tetragonal CdZnGe$_{2}$P$_{4}$(100) surface [No. 82] by r2SCAN => surface energy 0.8 J/m2